Task: estimate the r2SCAN result for an In atom (bonded to 6 O; 2.73 Å from the defect) at interstitial H (charge -1; as H on metal; nearest metals Ga at 1.7 Å, In at 2.0 Å, In at 2.7 Å, Ga at 3.1 Å and Ga at 3.1 Å) in amorphous InGaZnO4 generated with a cooling rate of 270 K/ps (remark: such values missed their lab check, which had only other elements; a learned potential made the glass; usually not the lowest form at this charge).
Answer: ¹¹⁵In quadrupolar coupling constant C_Q 151 MHz and η (EFG) 0.32